optB88-vdW on rev-vdW-DF2 geometries run on clean monoclinic HfO₂(001), ordered monolayer of the thiol C10H5F17S (R-SH → RS* + H*, R = 1H,1H,2H,2H-perfluorodecyl, H* on a surface anion) (remark: this kind of calculation missed its lab check) finished: SAM packing density with the lowest energy per adsorbate (1.9 vs 2.53 vs 3.79) = 1.90 molecules/nm²